Calculated properties

Mn2FeGe5 (space group No. 118), Ga at infinite dilution
functional: r²SCAN
enthalpy of solution of Ga: -0.29 eV
solution energy of Ga at the solubility limit: -0.15 eV
V(cell with one Ga solute) − V(pristine cell): 1.8 Å^3
change in heat of solution ΔH_sol on going from the elemental reference to saturation: 0.15 eV

TiNbC2 (space group R-3m), dilute Ga solute
functional: r²SCAN
enthalpy of solution of Ga: 2.98 eV
solution energy of Ga at the solubility limit: 3.00 eV
V(cell with one Ga solute) − V(pristine cell): -1.2 Å^3

LaNi2Ge3 (space group No. 139), Ga at infinite dilution
functional: r²SCAN
enthalpy of solution of Ga: -0.56 eV
solution energy of Ga at the solubility limit: -0.20 eV
V(cell with one Ga solute) − V(pristine cell): 5.9 Å^3
change in heat of solution ΔH_sol on going from the elemental reference to saturation: 0.36 eV